First-principles data

| Formula | Space group | Functional | Remark | Energy of mixing from PbS and PbTe in the Fm-3m structure [meV/atom] |
|---|---|---|---|---|
| cubic ordered PbTe0.25S0.75 | Pm-3m, #221 | LDA (VWN) | doubtful: it includes the strain energy of another functional's geometry | 72.53 |